DFT results

Formula & Case & Theory & Remark & Result \\
\hline
($\bar{1}$11) facet of monoclinic HfO$_{2}$ hydroxylated to 2.3 terminal and 2.3 bridging OH sites per nm² & band of the bend of OH bonded to two Hf (the lower in wavenumber of 2 such; one mode per cell) at the reacting site after the step OH* + aniline → NHPh* + H2O, cell area 1.3 nm² & rev-vdW-DF2 & not checked against measurements; the product may have lower forms & per-cell infrared absorption intensity for light polarized normal to the surface 18 km/mol \\
uncovered (0001) face of alpha-phase Al$_{2}$O$_{3}$ & reaction SiMe2(NMe2)2 → SiMe2(NMe2)* + NMe2* (dissociative adsorption), 1.37 nm² surface cell & ωB97M-V//r2SCAN+rVV10 & not checked against measurements & energy of adsorption before reaction, with negative values for bound states -2.60 eV; reaction energy relative to the separated reactants -2.74 eV; energy of reaction from isolated reactants to product, at the best site identified -3.09 eV \\
gas-phase ligand exchange between Ga(CH$_{3}$)$_{3}$ and BH$_{3}$ to form GaH(CH$_{3}$)$_{2}$ and BH$_{2}$CH$_{3}$ & - & PBE0-D3(BJ)//ωB97X-D3(BJ) & not checked against measurements & ΔH of reaction at 298 K -27.1 kJ/mol \\
HI on the 2×1 reconstructed Si(100) surface terminated by one Cl per dimer atom & adsorbed as the whole molecule, 0.85 per square nanometre & ωB97M-V//r2SCAN+rVV10 & not checked against measurements & adsorption energy (negative if bound) -0.19 eV \\